Calculated properties

crystal, symmetry, case, functional, remark, result
gaseous OsBr3, -, name: osmium tribromide, ωB97M-V//ωB97X-D3(BJ), "the doublet is spin-contaminated, so the true gap may differ much", electronic energy of the doublet relative to the quartet 0.56 eV
monoclinic ZnGaInO4, P2/m, "indium vacancy defect next to the hydrogen interstitial, Ga and Zn ordered in rows, charge -1, spin 1/2, on the In site with 6 O at a mean 2.19 Å, about Cs symmetry, nucleus: Zn with 5 O at 1.97 to 2.20 Å, 2.02 Å from the atom with the most spin", hybrid DFT (HSE06), the isotropic part lacks core polarization, ⁶⁷Zn Fermi contact parameter a -17.5 MHz; b(⁶⁷Zn) (hyperfine convention A∥ = a + 2b) 1.98 MHz
diamond cubic Si, Fd-3m, "Sn on Si's site next to interstitial H, charge 0, spin 1/2, about C3v symmetry, nucleus: Si with 4 Si at 2.34 to 2.37 Å and 1 H at 2.49 Å, 5.85 Å from the atom with the most spin, mean of 3 alike", r2SCAN on HSE06 geometries, this charge is never the stable one; sensitive to the k-mesh, Voronoi atomic spin population ρ 0.022 electrons
"TiN(100) slab, initially bare, with O surface coverage of 2.8 atoms per square nanometre", -, "removal of one surface atom as NO(g), lateral cell area of 0.71 nm²", RPBE//r2SCAN+rVV10, "not checked against measurements; a rebuilt layer, which a real surface needn't reach; an upper bound", "lowest-energy removal cost among the sites examined, any ligands taken off the surface 5.91 eV"
GaN, -, sodium replacing gallium, hybrid DFT (HSE06), -, FWHM at 300 K of the luminescence from electron capture by a centre of charge -1 0.43 eV
α-cristobalite SiO2(101) with 4.9 F atoms per nm², -, "ligand transfer F* + SiCl4 → Cl* + SiFCl3, which hands Cl to a top Si atom (originally bonded to 3 O and 1 F), lateral cell area of 1.63 nm²", ωB97M-V//r2SCAN+rVV10, r2SCAN+rVV10 missed its lab check on barriers, "intrinsic activation energy (relative to the adsorbed reactant) 2.14 eV; ETS relative to the separated reactants 1.75 eV; reverse barrier height referenced to the adsorbed products 2.18 eV; effective activation energy Ea,eff (largest uphill climb from any state to a later one, desorption included) 2.14 eV"
wurtzite AlN with 16.7% Mg and 16.7% Hf on the cation sublattice, -, "(0001) film, in-plane biaxial strain +3%, a single quasi-random Al32Mg8Hf8N48 configuration", r2SCAN+rVV10, not checked against measurements, a-axis lattice parameter 3.333 Å; cell parameter c 4.844 Å
perovskite CaTiO3 with 2 La for Ca and 2 Al for Ti in 8 formula units, -, "one quasi-random cell, stress-free, space group P1, pseudocubic axes a ≤ b ≤ c, single domain at 0 K and fixed strain", DFT (LDA), "the same calculation in r2SCAN+rVV10 missed its lab check; the perovskite cell's tilts and polarity may come from its cation order; the cell is polar, so this may be a frozen ferroelectric's response; r2SCAN+rVV10 overestimates undoped CaTiO3's permittivity", average static permittivity ⟨εs⟩ 75.4; εs along a 70.2; static relative permittivity along the b axis 72.5; static relative permittivity along the c axis 83.7
the gas-phase reaction VCl4 + HF → VFCl3 + HCl, -, -, r2SCAN-D4//PBE0-D3(BJ), not checked against measurements, "reaction enthalpy change, ΔH_rxn (298 K) -13.6 kJ mol⁻¹"
clean Ru(0001), -, "band of the Mo-F stretch of F bonded to Mo and Ru (mixed with the skeletal bend at Ru bonded to F, Mo and 9 Ru; one mode per cell) at the reacting site after the step MoF6 → MoF5* + F*, lateral cell size 1.0 nm²", rev-vdW-DF2, not checked against measurements; the product may have lower forms, IIR per cell (E ⊥ surface) 7.5 km/mol
missing O atom near the interface of amorphous Al2O3 with amorphous SiO2, -, "d = 5.9 Å from interface 2 into a-SiO2, local coordination 2 × Si", HISS, one site in one model; not converged with the cell's size; the same calculation in HSE06 missed its lab check, defect effective U parameter centered on charge state +1 -2.25 eV
silicon vacancy at the calcium/silicon-terminated (11-20) face of CaSi2 in the R-3m structure, -, top atoms rearranged into the most stable geometry found in the bulk-terminated surface cell, RPBE, not checked against measurements; uses lower magnetic states in which it wasn't relaxed; this form of the face wouldn't be stable in equilibrium, effective formation energy at 300 °C relative to the stoichiometric bulk crystal 0.08 eV